formula; system; theory; remark; result
OH-terminated m-HfO₂(001) (7.6 bridging OH nm⁻²); "Hf atom (in ClHf; bonded to Cl, and to 4 O of the surface) of the adsorbed product of the step O-H* + (O)2HfCl2* → (O)3HfCl* + HCl (earlier: HfCl4 binds at O-H and loses Cl as HCl, then the grafted group loses Cl as HCl to another O-H), coverage 0.95 × 10¹⁴ cm⁻²"; HSE06 ΔSCF on r2SCAN+rVV10 geometries; "its lab check passed, but had no case like this; the product may have lower forms; less sure for a transition metal in a compound"; XPS chemical shift of Hf 4f7/2 from the substrate component -0.35 eV
clean C54 TiSi₂(001) surface; "Hf atom (in C6H18HfN3; bonded to 3 N, and to 2 Si of the surface) of reacted HfCp(NMe2)3 (split into C6H18HfN3 (on Si and Ti) and C5H5 (on Ti)), coverage 0.64 × 10¹⁴ cm⁻²"; PBEsol ΔSCF on r2SCAN+rVV10 geometries; "not checked against measurements; the thin slab distorts; the surface is metastable, as it has a lower form; other products may be lower; less sure for a transition metal in a compound"; core-level Hf 4f7/2 binding-energy shift (relative to Hf bonded to 3 N and 5 C in gaseous HfCp(NMe2)3, after adding the adsorbate-free surface's work function) -1.66 eV
(0001) face of beta-Si₃N₄ bearing 6.0 OH and 6.0 NH species per square nanometre; "Hf atom (in C11H24HfN3; bonded to 3 N and 5 C, and to O of the surface) of reacted HfCp(NMe2)3 (turned into C11H24HfN3 (with H from the slab, on O)), coverage 0.67 × 10¹⁴ cm⁻²"; PBEsol ΔSCF on r2SCAN+rVV10 geometries; "not checked against measurements; the surface is metastable, as it has a lower form; other products may be lower; less sure for a transition metal in a compound"; hafnium 4f7/2 binding energy minus that of hafnium bonded to 3 nitrogen and 5 carbon atoms in gaseous HfCp(NMe2)3 0.64 eV
OH-terminated m-ZrO₂(001) (7.5 bridging OH nm⁻²); "Hf atom (in C4H13HfN2O; bonded to 2 N and O, and to 3 O of the surface) of the adsorbed product of the step O-Hf(NMe2)3* + H2O → O-Hf(NMe2)2(OH)* + HNMe2 (earlier: Hf(NMe2)4 binds at O-H and loses NMe2 as HNMe2), coverage 0.93 × 10¹⁴ cm⁻²"; PBEsol ΔSCF on r2SCAN+rVV10 geometries; "not checked against measurements; the product may have lower forms; less sure for a transition metal in a compound"; ΔE_b(Hf 4f7/2) with respect to Hf with 4 N nearest neighbors in gaseous Hf[N(CH3)2]4 0.38 eV
a-Al₂O₃ with OH coverage of 7.2 nm⁻²; Hf atom (bonded to 4 O, and to 3 O of the surface) of intact adsorbed Hf(OiPr)4, coverage 0.45 × 10¹⁴ cm⁻²; r2SCAN ΔSCF on r2SCAN+rVV10 geometries; "not checked against measurements; one small patch, and a learned potential made the glass; the surface is metastable, as it has a lower form; less sure for a transition metal in a compound"; "core-level Hf 4f7/2 binding-energy shift (relative to Hf bonded to 4 O in gaseous Hf(OiPr)4) 0.04 eV; initial-state part of the Hf 4f7/2 shift (relative to Hf bonded to 4 O in gaseous Hf(OiPr)4) 0.81 eV; final-state (screening) part of the Hf 4f7/2 shift (relative to Hf bonded to 4 O in gaseous Hf(OiPr)4) -0.77 eV"
diamond(111) face saturated with one H per topmost C atom; "Hf atom (in C6H18HfN3; bonded to 3 N, and to C of the surface) of the adsorbed product of the step C-H* + Hf(NMe2)4 → C-Hf(NMe2)3* + HNMe2, coverage 1.14 × 10¹⁴ cm⁻²"; r2SCAN ΔSCF on r2SCAN+rVV10 geometries; "not checked against measurements; the product may have lower forms; less sure, as electrons probably drifted into a level that the hole pulls down; less sure for a transition metal in a compound"; "ΔE_b(Hf 4f7/2) with respect to Hf with 4 N nearest neighbors in gaseous Hf[N(CH3)2]4 -0.23 eV; final-state part of the Hf 4f7/2 CLS vs. Hf bonded to 4 N in gas-phase TDMAH -1.22 eV"
bare rutile SnO2(110); "Hf atom (in C9H17HfN2; bonded to 2 N and 5 C, and to O of the surface) of reacted HfCp(NMe2)3 (split into C9H17HfN2 (on O) and C2H6N (on Sn)), coverage 0.78 per nm²"; HSE06 ΔSCF on r2SCAN+rVV10 geometries; "not checked against measurements; other products may be lower; less sure for a transition metal in a compound"; hafnium 4f7/2 binding energy minus that of hafnium bonded to 3 nitrogen and 5 carbon atoms in gaseous HfCp(NMe2)3 1.68 eV
Si-terminated bare CoSi₂(111) surface (outermost trilayer Si-Co-Si); Hf atom (bonded to 3 N and C, and to 3 Co and Si of the surface) of intact adsorbed HfCp(NMe2)3, coverage 0.91 × 10¹⁴ cm⁻²; RPBE ΔSCF on r2SCAN+rVV10 geometries; "not checked against measurements; partly dissociated, with a bond stretched by over 18%; less sure for a transition metal in a compound"; core-level Hf 4f7/2 binding-energy shift (relative to Hf bonded to 3 N and 5 C in gaseous HfCp(NMe2)3, after adding the adsorbate-free surface's work function) 0.63 eV